Simulation summary

formula & symmetry & functional & remark & formation enthalpy [eV per atom] \\
\hline
VW & Cmmm & optB88-vdW & doubtful: it includes the strain energy of another functional's geometry & -0.1 \\
MoMnCo$_2$P$_2$ & Pmn2$_1$, No. 31 & DFT-PBE & doubtful: it includes the strain energy of another functional's geometry & -0.6 \\